We ran r²SCAN on a Cr-on-Ru substitution in AlRu [Pm3̄m, No. 221] and found that its net Bader charge of chromium is 0.26 e, its μ(Cr) is 3.17 μB, its relaxation volume is 2.3 Å³, its nearest Cr–Al separation is 2.66 Å and its nearest Cr–Ru separation is 2.93 Å.